Simulation summary

At the HSE06 on r2SCAN geometries level, SiGe (F-43m) at a substitutional N doping level of 8.7×10²⁰ cm⁻³ (Ge-site dopant fraction x = 3.7%) (ordered alloy at its undoped r2SCAN lattice constants, regularly spaced neutral dopants with local 3m symmetry, without spin-orbit effects) (remark: not checked against measurements; another form is close in energy, and other methods may prefer it) shows a projection of the CBM state onto N of 2.6 % and a spin splitting at the bottom of the conduction band (E_minority − E_majority) of 0.124 eV. According to PBEsol, Hf on Ni's site in B2 NiAl (space group Pm-3m) (remark: not checked against measurements) has a one third of the trace of the isotropic elastic dipole tensor, Tr(P)/3 (positive if the defect expands the lattice) of 16.8 eV. At the r2SCAN-D4//ωB97X-D3(BJ) level, gaseous Mo(NMe2) (name: (dimethylamido)molybdenum) (remark: not checked against measurements) shows an ionization energy without geometry relaxation of 6.10 eV, an AIE of 6.07 eV, an EA_vert of 0.35 eV, an adiabatic electron affinity (AEA) of 0.40 eV and a negative-ion vertical detachment energy of 0.40 eV. At the HISS level, the Fe–H complex (Fe(i)–H(i)) in Si (silicon) (N↑ − N↓ equivalent to 3 μB at q = +2 and 2 μB at q = +1, higher-lying local minimum at q = +2) (remark: such values missed their lab check) shows an Eem for electron capture at q = +2 (vertical, if radiative) of 0.63 eV, a vertical photoionisation energy for electron release from charge state +1 of 1.34 eV, a vertical photoluminescence energy for hole capture at charge +1 of 0.08 eV and a vertical valence-band-to-defect transition energy, initial charge +2 of 0.80 eV. According to harmonic transition-state theory on RPBE//rev-vdW-DF2, the surface reaction CH2CH_ads → CH2_ads + CH_ads over Rh(211) has a log10 of the forward rate coefficient in s⁻¹ at 200 °C of 1.3, a log10 of the forward rate coefficient in s⁻¹ at 300 °C of 3.3, a log10 of the forward rate coefficient in s⁻¹ at 400 °C of 4.7 and a log10 of the reverse rate constant in s⁻¹ at 300 °C, per site at unit coverages of 1.7. According to r2SCAN on r2SCAN+rVV10 geometries, the reaction Si-C + H2O → Si-OH + H-C of one molecule with one Si-C bond in amorphous SiBCN with 8% H (modelled as Si28B24N54C8H10) (at the bond with the lowest transition state found) (remark: barely checked against measurements; the glass is a bond-switching model; this glass's gap and easiest reactions may be those of defects; probably about 0.2 eV too low, to judge by coupled cluster on molecules; the molecule may have easier ways to react; a higher saddle may lie on the way) has an activation energy Ea from the lowest-energy pre-reaction state at the bond of 0.34 eV. According to ωB97M-V//ωB97X-D3(BJ), H⁻ formation from CHF=CH by gas-phase DEA with C2HF as the neutral co-product (parent molecule: 2-fluorovinyl radical) (remark: not checked against measurements) has a thermochemical onset at 0 K of 1.28 eV. At the r2SCAN level, an In atom (bonded to 5 O; 3.70 Å from the defect) at an O vacancy holding one H (charge +1; as H on metal; the missing O was bonded to 1 In, 2 Ga and 1 Zn; nearest metals Ga at 1.8 Å, Ga at 2.1 Å, In at 2.2 Å, Zn at 2.4 Å and Zn at 3.6 Å) in amorphous In-Ga-Zn oxide (In:Ga:Zn = 1:2:1) (remark: such values missed their lab check, which had only other elements; a learned potential made the glass) shows a ¹¹⁵In quadrupolar coupling constant C_Q of 241 MHz and an asymmetry parameter η of the electric field gradient tensor of 0.45. At the ωB97M-V//r2SCAN+rVV10 level, (1,3-cyclohexadiene)(p-cymene)ruthenium adsorbed on a-SiO2 with a surface OH coverage of 4.1 per nm² (surface cell area 1.45 nm²) (remark: not checked against measurements; one patch of a glass that a learned potential made; the slab has a lower form) shows a molecular ΔE_ads (negative for binding) of -1.41 eV. According to r2SCAN, a Ga atom (bonded to 4 O; 3.54 Å from the defect) at an O vacancy holding two H (charge 0; as two H on metals; the missing O was bonded to 2 In, 1 Ga and 1 Zn; nearest metals In at 2.0 Å, Ga at 2.3 Å, In at 2.5 Å, Zn at 2.5 Å and Zn at 3.4 Å) in low-density amorphous InGaZnO4 (4.75 g/cm³) (remark: not checked against measurements; a learned potential made the glass; with the core hole its sign may differ) has a Ga 1s BE shift (initial state only) vs. mean Ga BE of the defect-free film of -0.11 eV and an initial-state ΔBE(Ga 1s) vs. the same atom without the defect of -0.30 eV. According to HSE06 at r2SCAN's lattice, the Zr–N complex (Zr(Hf)–N(i)) in baddeleyite-type hafnia (charge +2, C1 symmetry, local vibrational mode: the highest of 2) (remark: its lab check passed, but had no case like this) has a wave number within the harmonic approximation of 1171 1/cm. At the transition-state theory on HSE06-D3(BJ)//r2SCAN+rVV10 level, the reaction [C5H7O2]* + TiCl4 → Cl* + [C5H7O2]TiCl3 at a full inhibitor layer of acetylacetone (enol) (bound by Hacac + NH2* → C5H7O2* + NH3; 3.4 per nm²) on amorphous Si3N4 with 4.3 NH2 and 4.3 NH per nm² (1.16 nm² cell, gas at 10 Pa) (remark: not checked against measurements; its edge-sharing tetrahedra may be unusually reactive; one patch of a glass that a learned potential made; the slab has a lower form; with estimated vibrations) shows an Arrhenius activation energy of the gaseous product's desorption step, 250 °C of 0.92 eV and a log10 of the desorption rate constant of the gaseous product in s⁻¹ at 250 °C of 10.5. According to RPBE//rev-vdW-DF2, the reaction Ru(CH2CHCHCH2)(PhEt)* → Ru(cyclo[C(CHCH3)CHCHCHCHCH])(CH2CHCHCH2)* + H* on Ru(0001) (PhEt: ethylbenzene) (remark: this method puts whole depositions too far uphill) has a ΔEr (each adsorbed species calculated separately) of -0.66 eV. According to ωB97M-V//ωB97X-D3(BJ), gaseous Fe(CO)4(SMe2) (name: tetracarbonyl(dimethyl sulfide)iron) has an energy of the optimised cation relative to the vertically ionised molecule of -0.85 eV. According to r2SCAN+rVV10, the ligand transfer O* + NbF5 → O-NbF4* + F*, which hands F to a top Cu atom (originally bonded to 1 O) on (111)-oriented Cu2O with a clean surface (1.24 nm² supercell) has a QTAIM charge of the reacting Cu atom in the transition state of 0.69 e, a QTAIM charge of the reacting O atom in the transition state of -1.09 e, a QTAIM charge of the reacting Nb atom in the transition state of 2.96 e and a QTAIM charge of the reacting F atom in the transition state of -0.71 e. According to rev-vdW-DF2, Ti in place of one Si atom 3.1 Å below the Ni-terminated δ-Ni2Si(100) surface (axes b < a < c) (remark: this method missed its lab check on pure metals; the clean slab may be magnetic) has an E_sub (Ti replacing Si, solid Ti and Si as references) of 0.60 eV. At the r2SCAN level, a Ga atom (bonded to 5 O; 3.93 Å from the defect) at an O vacancy holding two H (charge 0; as two H on metals; the missing O was bonded to 2 In, 1 Ga and 1 Zn; nearest metals In at 1.6 Å, Ga at 1.8 Å, Zn at 2.7 Å, In at 3.3 Å and Ga at 3.8 Å) in In-Ga-Zn oxide (amorphous, 1:3:2 metal atomic ratio) (remark: such values missed their lab check; a learned potential made the glass; the structure isn't a minimum in HSE06; includes a lasting rearrangement of the glass; the sign means little, as η is near 1) shows a NQCC C_Q for Ga-71 of 20.5 MHz and an asymmetry parameter η of the electric field gradient tensor of 0.98. According to ωB97M-V/SMD//B3LYP-D4 with no outer waters, the aqueous conversion of [Ce(C2H4NO2)(OH)(H2O)5]⁺ (distorted dodecahedral, doublet, ligand bound by 1 amine N and 1 carboxyl O) to [Ce(C2H4NO2)(OH)(H2O)4]⁺ (pentagonal bipyramidal, doublet, ligand bound by 1 amine N and 1 carboxyl O) (balanced by liquid water; ligand, in any protonation state: glycinate) (remark: not checked against measurements) has a change in standard Gibbs free energy at 25 °C of 1.5 kJ/mol. According to rev-vdW-DF2//r2SCAN+rVV10, the removal of one surface atom as H2O(g) on initially bare monoclinic ZrO2(-111), after adsorbing 3.0 HCl per nm² (1.33 nm² cell) (remark: not checked against measurements; an upper bound) has a lowest removal energy found among the sites, with any ligands supplied by the surface of 1.80 eV. At the optB88-vdW//rev-vdW-DF2 level, CH2CHCC on Mo(321) (remark: the same calculation in rev-vdW-DF2 missed its lab check) shows a formation energy referenced to gas-phase CH4 and H2 of 2.68 eV. At the r2SCAN level, W on Ta's site at the coherent twin boundary on (112) in Ta (tantalum) (space group Im-3m, No. 229) (after in-plane rigid-body translation from the ideal configuration) (remark: not checked against measurements) shows an E_seg at the site nearest the fault plane, negative for binding of 0.216 eV and a segregation energy at the lowest-energy site near the fault (negative = bound) of 0.027 eV. At the HISS + one-dimensional multiphonon theory with HSE06 coupling level, an Ir interstitial (Ir(i)) in GaN (gallium nitride) (N↑ − N↓ equivalent to 0 μB at q = +3 and 1 μB at q = +2, higher-lying local minimum at q = +2) (remark: one charge is never the lowest (negative U); the carrier changes its orbital on the way; the repulsion is overstated; such values missed their lab check badly, and real capture can be far faster) shows a direct MPE hole capture cross section at 300 K (initial charge +2) of 2.8e-22 cm². At the r2SCAN-D4//ωB97X-D3(BJ) level, Al–SiH3O bond cleavage in gas-phase Al(OSiH3) (remark: not checked against measurements) shows a bond dissociation energy at 0 K of 5.69 eV. According to CCSD(T)//ωB97X-D3(BJ), the gas-phase dissociation VS2 → VS + S (remark: not checked against measurements; some of this molecule's thresholds have a large triples correction; spin-contaminated) has a bond dissociation energy at 0 K of 4.34 eV. According to ωB97M-V/C-PCM//B3LYP-D4 with no outer waters, the aqueous equilibrium [ZrF2(OH)2(H2O)2] + HF + H2O ⇌ [ZrF3(OH)(H2O)4] (remark: not checked against measurements, and ωB97M-V/SMD's mean absolute error on binding constants is 8.1 log units) has a log10 equilibrium constant (25 °C) of 5.2. At the rev-vdW-DF2//r2SCAN+rVV10 level, CH2 on H-terminated Si0.5Ge0.5(100)-(2×1), with one H per dimer atom (coverage 0.82 per nm², reacted: CH3 (with H from the surface, on Si)) (remark: not checked against measurements; one random arrangement of the alloy; other products may be lower) shows a reactive adsorption energy from the gas (negative if exothermic) of -4.95 eV. At the r2SCAN+rVV10 level, the reaction [C6H6N]* + HfCl4 → Cl* + [C6H6N]HfCl3* at a full inhibitor layer of aniline (bound by aniline + OH* → C6H6N* + H2O; 3.6 per nm²), less one molecule per cell, on OH-terminated wz-CoO(0001), 5.7 bridge-bonded OH per nm², a model for cobalt's native oxide (surface cell area 1.40 nm²) (remark: not checked against measurements) shows a reaction energy to the adsorbed products, relative to the separated reactants of -2.14 eV and an overall energy change of reaction from isolated reactants to isolated products of -0.24 eV. At the ωB97X-D3(BJ) level, gaseous SiH3Cl⁺ (doublet, cation of: chlorosilane) shows a zero-point vibrational energy of 0.636 eV, a harmonic frequency of the softest vibrational mode of 474 1/cm and a maximum harmonic vibrational wavenumber of 2372 1/cm. According to r2SCAN+rVV10, one Al atom on free-standing monolayer 1H-WSe2 with two neighbouring Se vacancies in the upper face (at the transition state for passing through) has a sheet deformation energy of 3.66 eV. According to HSE06, polar orthorhombic (Pca21) ZrO2 with Si on 12.5% of the cation sites, with the dopants filling adjacent cation planes in turn, normal to the polar phase's a axis (stress-free, Zr28Si4O64 cell, single domain, axis 1 the long one and 3 along the polarization as counted from fluorite) (remark: not checked against measurements; functionals disagree widely) has a piezoelectric charge coefficient (d33) of -1.6 pm/V and a d33,f piezo coefficient of a clamped thin film (c-axis direction) of -3.03 pm/V. At the transition-state theory on optB88-vdW//r2SCAN+rVV10 level, bis(cyclopentadienyl)ruthenium adsorbed on a full inhibitor layer of 3-hexyne (bound by hexyne → C6H9* + ½ H2; 2.7 per nm²), less one molecule per cell, on bare Cu(111) slab (surface cell area 1.48 nm²) (remark: not checked against measurements; with estimated vibrations) shows an Arrhenius activation energy for molecular desorption (250 °C) of 0.88 eV, a log10 of the first-order rate constant for molecular desorption in s⁻¹ at 150 °C of 5.8, a log10 of the first-order rate constant for molecular desorption in s⁻¹ at 250 °C of 7.8 and a log10 of the first-order rate constant for molecular desorption in s⁻¹ at 350 °C of 9.2. At the r2SCAN molecular dynamics level, a recoiling Ge atom in Ge (germanium) (space group Fd-3m, No. 227) (4-fold coordinated by Ge, 144 atoms in the cell, 0 K, knock-on direction ≈3° from [100] and 52° from an outward bond vector, Ge atom 1.5 Å ahead and 1.9 Å off that line, one run with recoil energy 17.2 eV) shows a potential energy increase ΔU with respect to the ideal lattice after 663.73 fs of 9.38 eV.